Simulation summary

Q: What does DFT-PBEsol give for MgPb2SSe2 [Imm2, orthorhombic] (uniaxially strained by +1.5% along [100], zero transverse strain)?
A: The energy relative to the unstrained cell is 1.728 meV/atom and the uniaxial stress, positive in tension is 1.463 GPa.

Q: What does DFT (r2SCAN) give for SnCuLaS3 [P21/m, monoclinic] (+2% (001) biaxial strain) (remark: doubtful: it relaxed to a cell whose proportions differ from the given one's by over 8%)?
A: The energy relative to the unstrained cell is 2.155 meV/atom and the mean in-plane stress, positive in tension is 0.706 GPa.

Task: estimate the PET-OMAD-S (machine-learned potential) result for CdPb3Te4 [Pmmm, orthorhombic] (-2% (001) biaxial strain).
Answer: energy relative to the unstrained cell 6.404 meV/atom and mean in-plane stress, positive in tension -1.669 GPa

Q: What does vdW-DF2 give for γ-InSe [R3m, rhombohedral] (shear strain of +1.12% between the [1-100] and [11-20] directions)?
A: The energy relative to the unstrained cell is 0.235 meV/atom and the shear stress is 0.196 GPa.

Task: estimate the PET-MAD-S 1.6 (machine-learned potential) result for Ga2Te5 [I4/m] (+2.4% biaxial strain in the (001) plane, other dimensions held).
Answer: energy relative to the unstrained cell 4.064 meV/atom and mean in-plane stress, positive in tension 0.765 GPa

Task: estimate the SevenNet-0 (machine-learned potential) result for Al4Ir6VTa [I4/mmm, tetragonal] (uniaxially strained by +2.4% along [001], zero transverse strain).
Answer: energy relative to the unstrained cell 5.960 meV/atom and uniaxial stress, positive in tension 5.345 GPa

Q: What does DFT-PBEsol give for In3Al2GaSb6 [P31m] (+1.5% biaxial strain in the (0001) plane)?
A: The energy relative to the unstrained cell is 4.383 meV/atom and the mean in-plane stress, positive in tension is 1.440 GPa.

Q: What does HISS give for NiTiGe [Pnma, orthorhombic] (+0.75% (001) biaxial strain)?
A: The energy relative to the unstrained cell is 1.297 meV/atom and the mean in-plane stress, positive in tension is 2.231 GPa.

Q: What does rVV10 give for ZrHfS3Te [Cm, monoclinic] ((100) biaxial strain, ε∥ = +1.5%, ε⊥ = 0)?
A: The energy relative to the unstrained cell is 4.355 meV/atom and the mean in-plane stress, positive in tension is 1.821 GPa.

Task: estimate the DFT-PBEsol result for Zn3CdSe2Te2 [Cm, monoclinic] (+2.4% (001) biaxial strain).
Answer: energy relative to the unstrained cell 6.969 meV/atom and mean in-plane stress, positive in tension 1.722 GPa

Task: estimate the DFT (r2SCAN) result for BAlAs2 [Pmm2, orthorhombic] (-3% (001) biaxial strain).
Answer: energy relative to the unstrained cell 19.95 meV/atom and mean in-plane stress, positive in tension -6.173 GPa

Q: What does DFT (r2SCAN) give for Mg4TeSe3 [Pm-3m, cubic] (-1% (111) biaxial strain)?
A: The energy relative to the unstrained cell is 1.868 meV/atom and the mean in-plane stress, positive in tension is -1.381 GPa.

Q: What does MS-PBEl give for MgZn2SeTe2 [P3m1] (+1.2% uniaxial strain along [0001])?
A: The energy relative to the unstrained cell is 0.659 meV/atom and the uniaxial stress, positive in tension is 0.617 GPa.

Task: estimate the MACE-MPA-0 (machine-learned potential) result for dhcp Pd (under uniaxial strain of -1.6% in the [11-20] direction).
Answer: energy relative to the unstrained cell 1.726 meV/atom and uniaxial stress, positive in tension -2.314 GPa

Q: What does r²SCAN+D3(BJ) give for Na4Fr4Te3Se [I4mm, tetragonal] (uniaxially strained by +3% along [110], zero transverse strain)?
A: The energy relative to the unstrained cell is 3.360 meV/atom and the uniaxial stress, positive in tension is 0.886 GPa.

Task: estimate the PET-OMAD-S (machine-learned potential) result for ScHf2N [P63/mmc, hexagonal] (uniaxially strained by +2.4% along [11-20], zero transverse strain).
Answer: energy relative to the unstrained cell 6.573 meV/atom and uniaxial stress, positive in tension 4.972 GPa

Q: What does r²SCAN+D3(BJ) give for Sn3HfSSe7 [P3m1, trigonal] (+2.4% (0001) biaxial strain)?
A: The energy relative to the unstrained cell is 12.11 meV/atom and the mean in-plane stress, positive in tension is 3.027 GPa.

Q: What does BLYP give for Li3PTeSe3 [Cm, monoclinic] (+1.5% (100) biaxial strain)?
A: The energy relative to the unstrained cell is 1.539 meV/atom and the mean in-plane stress, positive in tension is 0.659 GPa.

Task: estimate the r²SCAN+D3(BJ) result for RbHS [Cmcm, orthorhombic] (-2% (001) biaxial strain).
Answer: energy relative to the unstrained cell 1.499 meV/atom and mean in-plane stress, positive in tension -0.491 GPa

Task: estimate the DFT (r2SCAN) result for Al3InN4 [P3m1, trigonal] ((0001) biaxial strain, ε∥ = +2.4%, ε⊥ = 0).
Answer: energy relative to the unstrained cell 17.45 meV/atom and mean in-plane stress, positive in tension 9.777 GPa

Task: estimate the rigid-ion Morse (force field) result for Ti3Sr4O10 [I4/mmm, tetragonal] (+1.6% (110) biaxial strain).
Answer: energy relative to the unstrained cell 6.040 meV/atom and mean in-plane stress, positive in tension 4.587 GPa

Task: estimate the WC result for marcasite FeS2 (+0.75% (001) biaxial strain).
Answer: energy relative to the unstrained cell 1.516 meV/atom and mean in-plane stress, positive in tension 2.718 GPa

Q: What does MACE-MPA-0 (machine-learned potential) give for HfIn3N4 [Pm-3m] (-0.8% biaxial strain in the (110) plane)?
A: The energy relative to the unstrained cell is 1.437 meV/atom and the mean in-plane stress, positive in tension is -2.252 GPa.

Q: What does GFN1-xTB (tight binding) give for ZnBe3Se4 [P-43m, cubic] (+1% (110) biaxial strain)?
A: The energy relative to the unstrained cell is 1.959 meV/atom and the mean in-plane stress, positive in tension is 1.650 GPa.

Q: What does DFT-PBEsol give for InScY2N4 [P4/mmm, tetragonal] (-0.5% (001) biaxial strain)?
A: The energy relative to the unstrained cell is 0.866 meV/atom and the mean in-plane stress, positive in tension is -1.933 GPa.

Task: estimate the rigid-ion Morse (force field) result for scheelite-type ZrGeO4 (-0.75% (001) biaxial strain).
Answer: energy relative to the unstrained cell 2.279 meV/atom and mean in-plane stress, positive in tension -4.691 GPa

Task: estimate the DFT (r2SCAN) result for AlGa4InSb6 [P3m1, trigonal] (under uniaxial strain of -1.5% in the [11-20] direction).
Answer: energy relative to the unstrained cell 1.772 meV/atom and uniaxial stress, positive in tension -1.277 GPa

Task: estimate the MACE-MPA-0 (machine-learned potential) result for ZnCdGa4O8 [C2/m] (+3.6% shear strain between [001] and [010]).
Answer: energy relative to the unstrained cell 2.145 meV/atom and shear stress 1.685 GPa

Task: estimate the PET-OMat-S (machine-learned potential) result for cristobalite-type AlPO4 [I-4] (-2% biaxial strain in the (001) plane).
Answer: energy relative to the unstrained cell 1.625 meV/atom and mean in-plane stress, positive in tension -0.733 GPa

Task: estimate the DFT (r2SCAN) result for InS [Pnnm, orthorhombic] ((001) biaxial strain, ε∥ = +1.6%, ε⊥ = 0).
Answer: energy relative to the unstrained cell 3.272 meV/atom and mean in-plane stress, positive in tension 1.313 GPa

Task: estimate the PET-OMAD-S (machine-learned potential) result for 8H-SiC [P63mc] (+1.5% uniaxial strain along [1-100]).
Answer: energy relative to the unstrained cell 3.140 meV/atom and uniaxial stress, positive in tension 6.455 GPa

Task: estimate the MACE-MPA-0 (machine-learned potential) result for Hg2AgBSe4 [I-4, tetragonal] (-1.6% (001) biaxial strain).
Answer: energy relative to the unstrained cell 1.769 meV/atom and mean in-plane stress, positive in tension -0.723 GPa